{"compound": "LaPtGe3", "space_group": "I4mm, #107", "method": "PBEsol", "mean atomic volume [Å³ per atom]": 19.9}
{"compound": "HfGaAs", "space_group": "P4/nmm, #129", "method": "r²SCAN+SOC", "mean atomic volume [Å³ per atom]": 18.7}